cadmoselite (CdSe), Cu interstitial (Cu_i) by DD-RSH-CAM => shortest Cu–Se separation, defect charge +1 2.44 angstrom
monoclinic As2Se3 (P2_1/c, no. 14), As-site Cu (Cu_As), site 4e (3 × Se, mean bond length 2.43 Å) by DD-RSH-CAM => shortest Cu–Se separation, defect charge +2 2.45 angstrom, Cu off-site displacement, q = +2 1.92 angstrom, shortest Cu–Se separation, defect charge -1 2.36 angstrom, Cu off-site displacement, q = -1 0.87 angstrom, shortest Cu–Se separation, defect charge -2 2.38 angstrom, Cu off-site displacement, q = -2 0.88 angstrom